Calculated properties

Compound	Theory	Remark	Result
LaRh (111) contact on Ba2ZrO4 (001), fit 2	r2SCAN+rVV10 with HSE06 band edges	this method failed a lab check: a barrier's change between two metals on one substrate	Φ_Bn 0.397 eV; Φ_Bp 4.21 eV
rock-salt NbN (100)/PbTe (100), fit 2	r2SCAN+rVV10	this method failed a lab check: work of separation	W_sep 0.805 J/m^2